Task: estimate the r2SCAN+rVV10 result for CsCl-type MoTa.
Answer: bulk modulus 247 GPa

Task: estimate the HSE result for O6PdSrTe (P312).
Answer: calculated VBM–CBM gap 3.43 eV

Task: estimate the r2SCAN+rVV10 result for a (120) slab of Mn5O13Sr5 (P4/m).
Answer: surface formation energy 1.42 J m⁻²

Task: estimate the r2SCAN (on a learned potential's structures, which DFT didn't relax again where its forces were small, with any size correction from that potential's own relaxations) result for Nb2O6Sn (C2/c).
Answer: diffusion barrier of oxygen vacancies along the easiest route 0.87 eV

Q: What does G₀W₀@r2SCAN give for jadeite (AlNaO6Si2)?
A: The calculated E_g (G0W0) is 9.24 eV.

Q: What does r²SCAN give for a (100) slab of Cu11Sr (I4_1/amd)?
A: The ΔE_ads of undissociated CH4 at the r²SCAN level is -0.10 eV.

Task: estimate the HSE result for La2NbO5 (Pnma).
Answer: magnetization M 0.12 μ_B/atom

Task: estimate the an optimally tuned hybrid with spin-orbit coupling result for Ca2O8Zr3 (C2/m).
Answer: calculated VBM–CBM gap 6.30 eV